{"compound": "monoclinic Si5C3", "space_group": "Pm", "system": "at 3 gigapascals", "method": "r2SCAN", "lattice constant a [Å]": 4.964, "b [Å]": 2.745, "lattice parameter c [Å]": 6.886, "density [g/cc]": 3.202, "avg. NN distance rNN [Å]": 1.841}
{"compound": "orthorhombic strontium tantalum niobium oxide (SrTaNb2O6)", "space_group": "Amm2", "system": "ε_biax = -2% in the (100) plane", "method": "LDA", "lattice constant a [Å]": 2.949, "b [Å]": 11.38, "lattice parameter c [Å]": 7.143, "density [g/cc]": 7.621, "avg. NN distance rNN [Å]": 2.012, "shortest bond length from O to its first coordination sphere [Å]": 1.902}